Calculated properties

Ta2MoCo (Fm-3m), (110) surface, 4.5 Å film
functional: PBE
E_vac − EF: 4.4 eV

In3GaTe2Se2 (P3m1), Pb substituting for In (next to 1 In and 3 Se), 1 in 12
functional: PBE+D3(BJ)
cell parameter a: 4.145 Å
unit cell dimension c: 16.74 Å
average bond length at the dopant site (4 nearest neighbors): 2.881 Å
relative change in mean atomic volume: 1.040 %

Cd2Hg2Zn4P4BrCl3 (Fmm2)
functional: HSE03
calculated electronic band gap: 2.0 eV

GaAs (gallium(III) arsenide) (P63/mmc), (11-20) slab, film 7.5 angstroms in thickness
functional: PBE
E_vac − EF: 5.3 eV
experiment: GaAs (F-43m): work function = 4.7 eV

FeTe2 (iron ditelluride), (010) thin film, ~9 Å thick, outermost Te replaced by Se
functional: r2SCAN+rVV10
net magnetization: 0.5 μB per atom

body-centered cubic potassium metal(1 1 1) surface, film 7.6 angstroms in thickness
functional: r²SCAN
N(E) within ~0.2 eV of EF: 0.847 states/eV per atom

Hf3ZrSi4C8 (Cm)
functional: PBEsol
E_form: -0.1 eV/atom

InAl2PAs2 (Imm2)
functional: PBE
E_form: -0.4 eV/atom

Si2GeN4 (Imma)
functional: rSCAN
remark: doubtful: it includes the strain energy of another functional's geometry
mixing enthalpy with respect to Fd-3m Ge3N4 and Fd-3m Si3N4: 55.96 meV per atom

YNbO4 (P2/c)
functional: PBEsol
E_form: -3.3 eV/atom

Cu (copper), (3 1 1) slab, film 14.0 angstroms in thickness
functional: r²SCAN
N(E) within ~0.2 eV of EF: 0.307 states/eV per atom

InHF2 (P4/mmm), substitutional tin impurity at the indium site, 1 out of 8
functional: MACE-MPA-0 (machine-learned potential)
remark: doubtful: it relaxed to a cell whose proportions differ from the given one's by over 8%
substitution energy E_sub: -2.6 eV

α-silicon nitride (P31c), substitutional carbon impurity at the nitrogen site (site 1 of 4), 1 out of 16
functional: PBE
cell parameter a: 7.857 Å
unit cell dimension c: 5.696 Å
average bond length at the dopant site (3 nearest neighbors): 1.827 Å
relative change in mean atomic volume: 1.437 %

face-centered cubic ruthenium metal(1 1 1) surface, film 6.6 angstroms in thickness
functional: r²SCAN
remark: doubtful: it includes the strain energy of another functional's geometry
E_surf: 2.4 J/m2

Si3GeSn2 (I-4m2)
functional: PBE0@PBE
calculated electronic band gap: 1.4 eV

GaAl5N6 (Cm), neutral nitrogen vacancy defect (site 6 of 6), 36-site supercell
functional: PBEsol
calculated largest gap near EF: 2.377 eV
calculated HOMO-LUMO energy gap ΔEHL: 0.000 eV